At the LAK on r2SCAN geometries level, an O atom (bonded to 2 Ga and 1 Zn; 3.29 Å from the defect) at interstitial H (charge -1; as a hydroxyl; nearest metals Ga at 2.4 Å, Ga at 2.5 Å, Zn at 2.5 Å, Ga at 2.8 Å and In at 2.8 Å) in a-InGaZnO4 (cooling rate 3 K/ps) (remark: such values missed their lab check; a learned potential made the glass; the structure isn't a minimum in HSE06; metals trap two of the electrons, and in HSE06 such forms are almost never as stable as charge +1; includes a lasting rearrangement of the glass) shows a ¹⁷O quadrupole coupling C_Q (eQV_zz/h) of 5.63 MHz.